Simulation summary

HSE06 with spin–orbit coupling predicts that holes in Sc2Ti2O7 [C2/m] has a highest power factor over relaxation time (300 K) of 25 ×10¹⁰ W/(m K² s), a highest power factor over relaxation time (600 K) of 39 ×10¹⁰ W/(m K² s) and a highest power factor over relaxation time (900 K) of 43 ×10¹⁰ W/(m K² s). HSE06 with spin–orbit coupling gives n-type carriers in rhombohedral AlPSZn [R3m, no. 160] a highest power factor over relaxation time (300 K) of 8.7 ×10¹⁰ W/(m K² s), a highest power factor over relaxation time (600 K) of 27 ×10¹⁰ W/(m K² s) and a highest power factor over relaxation time (900 K) of 54 ×10¹⁰ W/(m K² s). r2SCAN with spin–orbit coupling gives CdSbP [C2] (remark: The undoped crystal's own electrons and holes change the coefficient by 10 μV/K or more up to 10¹⁸ per cm³ at 600 K and up to 10¹⁹ at 900 K, and the second set's often at heavier doping and lower temperature too. Those values hang on the gap, and on giving electrons and holes the same relaxation time. r2SCAN usually makes a gap too narrow. HSE06 gives these bands a gap of 0.69 eV) a undoped conductivity over relaxation time (300 K) of 0.00022 ×10¹⁸ per Ω m s, a undoped conductivity over relaxation time (600 K) of 0.065 ×10¹⁸ per Ω m s and a undoped conductivity over relaxation time (900 K) of 0.58 ×10¹⁸ per Ω m s. r2SCAN with spin–orbit coupling predicts that hole carriers in orthorhombic BaMgP2Sr [Cmc21, no. 36] has a Seebeck coefficient at 300 K (doping 1e+18 per cm³) of 488 μV/K, a Seebeck coefficient at 300 K (doping 1e+19 per cm³) of 294 μV/K, a Seebeck coefficient at 300 K (doping 1e+20 per cm³) of 129 μV/K and a Seebeck coefficient at 300 K (doping 1e+21 per cm³) of 56 μV/K. r2SCAN meta-GGA gives CsCl-type LaZn [Pm-3m, no. 221] a highest mode slope of 4.7 cm-1/GPa, a highest mode Gruneisen parameter of 2.00, a least Gruneisen parameter of modes from 50 cm-1 of 2.0 and a bulk modulus of 49 GPa. r2SCAN+U and HSE06 gives Zr9VO20 [P1] a largest longitudinal e of 0.50 C/m², a largest longitudinal d of 13.6 pC/N, a largest shear d of 18.6 pC/N, a size of hydrostatic d of 4.5 pC/N, a largest longitudinal g of 101 mV m/N and a largest thickness coupling k2 of 1.3 %. r2SCAN+U predicts that monoclinic CoO6RhSr2 [C2/m, no. 12] (temp. 300 K) (remark: metallic, and in good metals electrons carry most of the heat; the lattice part leaves out scattering by electrons, so may be too high) has a lattice thermal conductivity (a) of 3.5 W/(m K), a lattice thermal conductivity (b) of 3.6 W/(m K) and a lattice thermal conductivity (c) of 3.0 W/(m K). r2SCAN with spin–orbit coupling gives hole carriers in tetragonal Ca4S5Sn [I4, no. 79] a Seebeck coefficient at 900 K (doping 1e+18 per cm³) of 675 μV/K, a Seebeck coefficient at 900 K (doping 1e+19 per cm³) of 476 μV/K, a Seebeck coefficient at 900 K (doping 1e+20 per cm³) of 276 μV/K and a Seebeck coefficient at 900 K (doping 1e+21 per cm³) of 62 μV/K.